We ran PBEsol ΔSCF on r2SCAN+rVV10 geometries on a surface Al atom (bonded to 2 F and 2 O, and to N of the adsorbate; 0.8 Å below the adsorbate-free surface's top heavy atom) beside intact adsorbed SiMe2(NMe2)2 on amorphous Al2O3 with 7.2 F per nm² (coverage 0.90 per nm²) (remark: its lab check passed, but had no case like this; one small patch, and a learned potential made the glass; the surface is metastable, as it has a lower form) and found that its core-level Al 2p3/2 binding-energy shift (relative to the substrate's own line) is 0.01 eV.